Computed values

Calculations on F on O's site next to interstitial N in monoclinic HfO2 [P21/c] (in its lowest form at each charge) with r²SCAN (remark: the pair may not be bound; not checked against measurements) yield a relaxation volume (charge +3, Fermi level at the valence band top) of 5.7 Å³ and a relaxation volume (charge +3, Fermi level at the conduction band bottom) of 8.3 Å³.

Calculations on the point defect N_i in 3C-SiC [F-43m] (in the lowest-energy configuration along its migration path) with r²SCAN (remark: a rival form or path lies close; not checked against measurements) yield a relaxation volume (charge 0) of 11.6 Å³.